Task: estimate the DFT (PBEsol) result for CaB12Si [P4/mmm].
Answer: formation energy per atom 0.05 eV per atom

Q: What does DFT (PBEsol) give for Cd2SeSO8 [Amm2]?
A: The formation energy per atom is -1.16 eV per atom.

Task: estimate the DFT (LDA) result for ordered InSe0.5S0.5 [P-6m2].
Answer: formation energy per atom -0.54 eV per atom

Q: What does PET-MAD-S 1.6 (machine-learned potential) give for KInBr2 [P-3m1]?
A: The formation energy per atom is -1.43 eV per atom.

Task: estimate the PET-MAD-S 1.6 (machine-learned potential) result for WTiS2Se2 [Cm] (remark: doubtful: it includes the strain energy of another functional's geometry).
Answer: formation energy per atom -0.98 eV per atom

Q: What does DFT (PBE) give for RhCu [Pm-3m]?
A: The formation energy per atom is 0.16 eV per atom.

Q: What does PET-MAD-S 1.6 (machine-learned potential) give for a nanosheet of ScSbTe3?
A: The formation energy per atom is -0.77 eV per atom.

Q: What does PET-OMat-S (machine-learned potential) give for InAlPSb [R3m]?
A: The formation energy per atom is -0.23 eV per atom.

Q: What does DFT (PBEsol) give for Li4AsH [I4_1/a]?
A: The formation energy per atom is -0.53 eV per atom.

Q: What does DFT (PBEsol) give for HfCrN2 [P-6m2]?
A: The formation energy per atom is -0.99 eV per atom.

Task: estimate the DFT (PBE) result for MoTaN2 [Pnnm].
Answer: formation energy per atom -0.70 eV per atom

Q: What does DFT (PBEsol) give for ZrTa3Si4 [Pmm2]?
A: The formation energy per atom is -0.37 eV per atom.

Q: What does SevenNet-l3i5 (machine-learned potential) give for HfZr2TaO8 [Amm2]?
A: The formation energy per atom is -3.11 eV per atom.

Q: What does DFT (LDA) give for Na2ZnSnO4 [P-1]?
A: The formation energy per atom is -1.84 eV per atom.

Q: What does PET-OMat-S (machine-learned potential) give for Co2NiPt [I4/mmm]?
A: The formation energy per atom is -0.07 eV per atom.

Q: What does DFT (r2SCAN) give for W2GeSiO8 [Cmm2] (remark: doubtful: it includes the strain energy of another functional's geometry)?
A: The formation energy per atom is -2.04 eV per atom.